## amorphous SiO2 slab terminated with OH at an areal density of 4.1 nm⁻², etch step (*O)3Si(OH) + H3PO4(g) → (*O)2Si(OH)(OPO(OH)2) + *OH (H3PO4 breaking the Si-O back bond), at the silicon atom originally bound to oxygen at 1.59, 1.62, 1.64 and 1.65 Å, with the 1.65 Å bond being cleaved, 1.45 nm² slab model
HSE06-D3(BJ)//r²SCAN+rVV10 results
remark: r2SCAN+rVV10 missed its lab check on barriers; a higher saddle may lie on the way; one patch of a glass that a learned potential made; one site of one small amorphous model; the surface is metastable, as it has a lower form
ΔE‡ relative to the adsorbed reactants: 1.19 eV
transition state energy ETS referenced to the free reactants: -0.32 eV
energy barrier for the reverse reaction: 1.05 eV

## P6_3mc AlN, monodomain (0001) layer at a biaxial strain of +1%
LDA results
remark: not checked against measurements
clamped-film piezoelectric coefficient d33,f along the film normal: 5.43 pm/V

## HfZrO4 (Cmmm), interstitial Ti
DD-RSH-CAM results
remark: a lower state may be missing; less sure for a partly filled d or f shell; this method missed its lab check
(4+/3+) thermodynamic transition level above the valence band edge: 3.42 eV
(4+/3+) thermodynamic transition level below the conduction band edge: 3.04 eV
(3+/2+) thermodynamic transition level above the valence band edge: 4.76 eV
(3+/2+) thermodynamic transition level below the conduction band edge: 1.69 eV
(2+/+) thermodynamic transition level above the valence band edge: 5.24 eV
(2+/+) thermodynamic transition level below the conduction band edge: 1.22 eV

## *AlH2F → *AlH2 + *F over Ru(0001)
rev-vdW-DF2 results
remark: this method puts whole depositions too far uphill
reaction energy relative to isolated adsorbed species, without coadsorbate interactions: 1.83 eV

## neutral V atom interacting with a neutral Ga atom in vacuum, spin-polarized (unrestricted), lowest state found
scalar-relativistic ωB97M-V results
remark: unlike r2SCAN's
twice the total spin projection (2S_z) at 1.6 Å: 2
twice the total spin projection (2S_z) at 2.2 Å: 4

## amorphous indium zinc oxide with an atomic In:Zn ratio of 1:1, O atom (bonded to 1 In and 3 Zn; to 2 In and 2 Zn without the defect; 3.06 Å from the defect) at an O vacancy (charge +2; the missing O was bonded to 1 In and 3 Zn; nearest metals Zn at 2.3 Å, Zn at 2.3 Å, Zn at 2.5 Å, In at 2.5 Å and Zn at 3.0 Å)
LAK on r²SCAN geometries results
remark: such values missed their lab check; a learned potential made the glass
electric quadrupole coupling constant C_Q of the O-17 nucleus: 1.92 MHz

## cobalt disilicide, A-type step on the (111) surface, fluorite-type, no reconstruction, one-trilayer-high step from the (223) vicinal surface, 15.2 Å wide terraces with full Si-Co-Si termination, edge termination ranked third in stability by PBEsol at the midpoint of the chemical potential range, minimum coordination number 4 (on Co), Si-deficient by 1 atom per period with respect to the crystal and its terraces, at the Co site with coordination number 4 within 2.76 Å
PBEsol results
z − z_bulk (z along the outward normal of the vicinal surface): -0.20 angstrom
average bond length change relative to bulk: -2.9 %
occupied d-band center relative to the Fermi level: -1.56 eV

## substitutional O on the S site in a freestanding puckered SnS monolayer
r²SCAN+rVV10+SOC results
remark: the same atoms are lower as another defect; one charge is never the lowest in HSE06 (negative U); such values missed their lab check
(−/2−) thermodynamic transition level above the valence band edge: 1.97 eV
(−/2−) thermodynamic transition level below the conduction band edge: -0.19 eV
charge-state transition energy E(-1/-2) on the absolute vacuum scale: -2.99 eV